Simulation summary

Q: What does GGA-PBEsol give for Co3In2Te2 (space group R-3m) (spins ferromagnetic)?
A: The net magnetization is 0.31 μ_B/atom.

Q: What does HSE06 hybrid DFT give for nickel thiophosphate (space group C2/m, no. 12) (remark: not the ground state)?
A: The net magnetization is 0.40 μ_B/atom.

Q: What does PBE+U give for K$_4$MoPtF$_{12}$ (space group R$\bar{3}$m, no. 166)?
A: The net magnetization is 0.11 μ_B/atom.

Q: What does rSCAN give for Mn2SeTe (space group P2/m) (-3% uniaxial strain along [001])?
A: The net magnetization is 0.00 μ_B/atom.

Q: What does LAK give for Mn$_3$Fe$_3$Sn$_2$ (space group P$\bar{6}$m2, no. 187)?
A: The net magnetization is 2.09 μ_B/atom.

Q: What does r2SCAN meta-GGA give for PdPtNi$_6$ (space group P4/mmm, no. 123)?
A: The net magnetization is 0.68 μ_B/atom.

Task: estimate the GGA-PBEsol result for MnCoPdNi (space group Pmm2, no. 25).
Answer: net magnetization 1.55 μ_B/atom

Task: estimate the GGA-PBE result for TiBiSc2O6 (space group R3).
Answer: net magnetization 0.10 μ_B/atom